First-principles data

With r²SCAN+rVV10, we obtain for a gain peak (mostly the Si-H stretch of SiH2 bonded to two O) in the infrared difference spectrum (after less before, reacting groups only, field normal to the surface, 20 cm-1 line width) of the step O-H* + O-SiH3* → (O)2SiH2* + H2 (earlier: SiH3(NiPr2) binds at O-H and loses NiPr2 as HNiPr2) on amorphous SiO<sub>2</sub> surface carrying 4.1 × 10¹⁴ OH/cm² (in-plane cell area of 1.5 nm²) (remark: such values missed their lab check in r2SCAN+rVV10; one small patch, and a learned potential made the glass; the product may have lower forms) a harmonic wavenumber of 2284 cm-1.